r2SCAN+rVV10//rev-vdW-DF2 run on the reaction Ru(CH3)Cp(CO)2(g) + 6 HCOOH(g) → Ru(s) + 14 CO(g) + 10 H2(g) (remark: this method missed its lab check, putting depositions too far uphill) finished: electronic energy of reaction = 17.67 eV, free energy change of the reaction at 200 °C, 1 bar of each gas = 3.79 eV, free energy change of the reaction at 300 °C, 1 bar of each gas = 1.45 eV, free energy change of the reaction at 400 °C, 1 bar of each gas = -0.89 eV
RPBE//rev-vdW-DF2 run on reaction Ir(MeCp)(cod)(g) + 14 (CH3)2NNH2(g) → Ir(s) + 14 CH3NCH2(g) + 14 HCN(g) + 47/2 H2(g), cod: 1,5-cyclooctadiene (remark: this method missed its lab check, putting depositions too far uphill) finished: electronic energy of reaction = 19.65 eV, free energy change of the reaction at 200 °C, 1 bar of each gas = -12.83 eV, free energy change of the reaction at 300 °C, 1 bar of each gas = -18.17 eV, free energy change of the reaction at 400 °C, 1 bar of each gas = -23.58 eV
rev-vdW-DF2 run on the reaction MoO2F2(g) + H2O(g) → Mo(s) + 3/2 O2(g) + 2 HF(g) (remark: this method missed its lab check, putting depositions too far uphill) finished: electronic energy of reaction = 7.70 eV, free energy change of the reaction at 200 °C, 1 bar of each gas = 6.73 eV, free energy change of the reaction at 300 °C, 1 bar of each gas = 6.54 eV, free energy change of the reaction at 400 °C, 1 bar of each gas = 6.35 eV
RPBE//rev-vdW-DF2 run on deposition of MoSi2(s) from Mo(CO)6(g) and 2 SiH2I2(g), releasing 6 CO(g) and 4 HI(g) (remark: this method missed its lab check, putting depositions too far uphill) finished: electronic energy of reaction = 5.60 eV, free energy change of the reaction at 200 °C, 1 bar of each gas = 0.66 eV, free energy change of the reaction at 300 °C, 1 bar of each gas = -0.27 eV, free energy change of the reaction at 400 °C, 1 bar of each gas = -1.19 eV
RPBE//rev-vdW-DF2 run on reaction Ni(Me-amd)2(g) → Ni(s) + HMe-amd(g) + CH3NC(CH3)NCH2(g), HMe-amd: N,N'-dimethylacetamidine, Me-amd: N,N'-dimethylacetamidinate (remark: this method missed its lab check, putting depositions too far uphill) finished: electronic energy of reaction = 0.01 eV, free energy change of the reaction at 200 °C, 1 bar of each gas = -0.81 eV, free energy change of the reaction at 300 °C, 1 bar of each gas = -0.97 eV, free energy change of the reaction at 400 °C, 1 bar of each gas = -1.12 eV
optB88-vdW//rev-vdW-DF2 run on the reaction 7 AlH3(N(CH3)3)(g) + TiI4(g) → Al3Ti(s) + 4 AlH2I(g) + 7 N(CH3)3(g) + 13/2 H2(g) (remark: this method missed its lab check, putting depositions too far uphill) finished: electronic energy of reaction = 3.72 eV, free energy change of the reaction at 200 °C, 1 bar of each gas = -2.82 eV, free energy change of the reaction at 300 °C, 1 bar of each gas = -4.06 eV, free energy change of the reaction at 400 °C, 1 bar of each gas = -5.30 eV
RPBE//rev-vdW-DF2 run on reaction 2 RuAl(s) + Ru(tmm)(CO)3(g) → Al2O3(s) + 3 Ru(s) + 11/2 C(s) + 3/2 CH4(g), tmm: trimethylenemethane (remark: this method missed its lab check, putting depositions too far uphill) finished: electronic energy of reaction = -7.97 eV, free energy change of the reaction at 200 °C, 1 bar of each gas = -7.41 eV, free energy change of the reaction at 300 °C, 1 bar of each gas = -7.29 eV, free energy change of the reaction at 400 °C, 1 bar of each gas = -7.16 eV
optB88-vdW//rev-vdW-DF2 run on reaction Ni(CH2CHCH2)2(g) + Si2H6(g) → NiSi2(s) + CH3CHCH2(g) + CH2CCH2(g) + 3 H2(g) (remark: this method missed its lab check, putting depositions too far uphill) finished: electronic energy of reaction = -1.07 eV, free energy change of the reaction at 200 °C, 1 bar of each gas = -2.97 eV, free energy change of the reaction at 300 °C, 1 bar of each gas = -3.33 eV, free energy change of the reaction at 400 °C, 1 bar of each gas = -3.70 eV